Calculations on the reaction Ga-O + H2O → Ga-OH + H-O of one molecule with one Ga-O bond in Ga2O3 in non-crystalline form (at one 1.82 Å bond picked as typical, with the attacked Ga bonded to 4 O, and the leaving O to 3 Ga at angles of 119° and 133° to the bond, with the molecule beside it, before it reacts) with r2SCAN+rVV10 (remark: a learned potential made the glass; other bonds change too) yield a r(Ga_attacked–O_leaving) of 1.83 Å, a d(Ga–O) between the attacked atom and the O from the molecule of 2.33 Å, a distance between the O of the molecule and the transferred H of 1.00 Å and an interatomic distance between the departing O and the migrating H of 2.57 Å.